DFT results

- Fr<sub>2</sub>Ni<sub>3</sub>S<sub>4</sub> (Fmmm): r²SCAN (remark: doubtful) hole mass (harmonic mean over directions) 2.232 m_e
- Suzuki-type Li<sub>6</sub>FeCl<sub>8</sub>, Br incorporated on the Cl sublattice (Br<sub>Cl</sub>) (6-fold site), 12.5% Br doping: PBEsol+U+SOC net spin moment of the cell 3.998 μB, largest spin moment on one atom 3.722 μB